First-principles data

Task: estimate the HSE result for a copper dopant on a boron site in c-boron nitride (lowest-energy structure taken separately for each charge) (remark: not checked against measurements).
Answer: trap level Et − Ev (1-/2-) 3.77 eV, pressure coefficient of the (-1/-2) transition level relative to the valence band maximum 5 meV/GPa and rate of change with pressure of EC − ET for the (-1/-2) level -1 meV/GPa

Q: What does dielectric-dependent range-separated hybrid r2SCAN give for an adatom of Bi on free-standing monolayer 2H-WSe2 (remark: such values missed their lab check)?
A: The trap level Et − Ev (1+/0) is 0.42 eV, the trap depth Ec − Et (1+/0) is 2.16 eV, the (+1/0) charge transition level relative to the vacuum level is -5.35 eV, the trap level Et − Ev (0/1-) is 2.63 eV, the trap depth Ec − Et (0/1-) is -0.05 eV and the (0/-1) charge transition level relative to the vacuum level is -3.14 eV.

Task: estimate the HSE result for a silicon-for-hafnium substitution (Si(Hf)) in ordered Hf0.5Zr0.5O2 [Pc, #7] (chemically ordered alloy, most stable configuration at every charge state) (remark: not checked against measurements).
Answer: trap level Et − Ev (0/1-) 4.92 eV, pressure coefficient of the (0/-1) transition level relative to the valence band maximum -22 meV/GPa and rate of change with pressure of EC − ET for the (0/-1) level 33 meV/GPa

Q: What does HSE give for a boron-for-magnesium substitution (B(Mg)) in rock-salt MgO (remark: the host's gap may be too narrow; this method missed its lab check)?
A: The trap level Et − Ev (1+/0) is 5.71 eV, the trap depth Ec − Et (1+/0) is 0.83 eV, the trap level Et − Ev (0/1-) is 6.24 eV and the trap depth Ec − Et (0/1-) is 0.30 eV.

Task: estimate the G0W0@r2SCAN + r2SCAN relaxation energies result for a substitutional copper dopant (Cu(Si)) in c-Si (remark: less sure for a partly filled d or f shell; a charge may not be stable; not converged with the cell's size; not checked against measurements).
Answer: trap level Et − Ev (1-/2-) 1.14 eV
Measurements on Si (Fd-3m) find a defect level below the conduction band of 0.16 eV (for Cu, double acceptor, substitutional).

Q: What does HSE give for a boron–boron defect pair (B(Ga)–B(Ga)) in wurtzite GaN [P6_3mc, #186] (energetically preferred configuration in each charge state) (remark: the pair may not be bound; its two charges lie on unlike sites or axes; not checked against measurements)?
A: The trap level Et − Ev (1+/0) is 0.94 eV, the pressure coefficient of the (+1/0) transition level relative to the valence band maximum is -46 meV/GPa and the rate of change with pressure of EC − ET for the (+1/0) level is 84 meV/GPa.

Task: estimate the HSE result for a germanium-for-selenium substitution (Ge(Se)) in As2Se3 [C2/m, #12] (4i Wyckoff site, 3 As neighbours, mean distance 2.64 Å) (remark: a lower state may be missing; this method missed its lab check).
Answer: trap level Et − Ev (0/2-) 0.60 eV and trap depth Ec − Et (0/2-) 0.42 eV

Q: What does r2SCAN+rVV10 on r2SCAN geometries give for an extra Ni atom in hydrogenated amorphous silicon carbonitride (SiCN:H) with 39% H (mean over cells' lowest sites) (remark: not checked against measurements; the glass is a bond-switching model; charge or spin leaves the guest in some cells; inside a band)?
A: The trap level Et − Ev (3+/2+) is -1.09 eV.

Task: estimate the HSE result for an yttrium-for-indium substitution (Y(In)) in bixbyite In2O3 [Ia-3, #206] (energetically preferred configuration in each charge state) (remark: not checked against measurements).
Answer: trap level Et − Ev (1+/0) 0.16 eV, pressure coefficient of the (+1/0) transition level relative to the valence band maximum -9 meV/GPa and rate of change with pressure of EC − ET for the (+1/0) level 46 meV/GPa

Q: What does HSE give for S on O's site in rhombohedral YOF [R-3m] (remark: an unsure finite-size correction; the host's gap may be too narrow)?
A: The trap level Et − Ev (6+/2+) is 1.45 eV and the trap depth Ec − Et (6+/2+) is 5.18 eV.

Task: estimate the HSE result for a bismuth-for-silicon substitution (Bi(Si)) in β-Si3N4 (spin state with total moment 1 μB for defect charge -2 and 0 μB for defect charge -3) (remark: it has rearranged away from the named sites).
Answer: trap level Et − Ev (2-/3-) 5.10 eV and trap depth Ec − Et (2-/3-) 0.67 eV

Task: estimate the r²SCAN result for interstitial O in monoclinic HfO2 [P21/c] (net spin 0 μB at charge +2 and 1 μB at charge +1) (remark: one charge would lose its carrier to a band; this method missed its lab check).
Answer: trap level Et − Ev (2+/1+) -0.02 eV and trap depth Ec − Et (2+/1+) 4.60 eV